Compound, Symmetry, Method, Remark, Mixing energy relative to Zr2Zn3Al3 and Zr2Zn3Sn3 in the Pmmm structure [meV per atom]
Zr4Zn6AlSn5, Fmmm, r²SCAN, doubtful, -3.291
SnAl2Zn3Zr2, "F222, no. 22", DFT-LDA, doubtful: it includes the strain energy of another functional's geometry, -23.05